First-principles data

formula, symmetry, functional, average I-site bond length (first coordination sphere) [Å]
AuScI4, #12, PBE+D3(BJ), 2.893